Simulation summary

DFT (r2SCAN) predicts that diffusion of the pair of substitutional Ti and a vacancy on Si sites along the Σ11 (113)[1-10] symmetric tilt grain boundary in fluorite NiSi2 (remark: not checked against measurements) has a segregation energy from the same defect in bulk NiSi2 (negative if bound) of -1.63 eV.